formula, symmetry, system, theory, result
Mn2S3, No. 167, "(0001) biaxial strain, ε_∥ = -1.5%, ε_⊥ = 0", GGA-PBEsol, average nearest-neighbor distance 2.244 Å; shortest Mn–neighbor distance in the first coordination shell 2.244 Å; largest Mn–ligand distance in the first coordination shell 2.287 Å
bilayer nickelate La3Ni2O6, -, "(001) biaxial strain, ε = +2.4%", SevenNet-0 (machine-learned potential), E_strained − E_unstrained 9.809 meV/atom; ⟨σ_∥⟩ (tension positive) 4.658 GPa
SnGeSSe, No. 11, "(001) biaxial strain, ε = +2%", rev-vdW-DF2, E_strained − E_unstrained 4.782 meV/atom; ⟨σ_∥⟩ (tension positive) 1.583 GPa
TiWMo2Co12, No. 187, -, PET-OMat-S (machine-learned potential), wavenumber of the lowest-lying optical phonon at the Brillouin zone centre (negative if imaginary) 108.3 cm^-1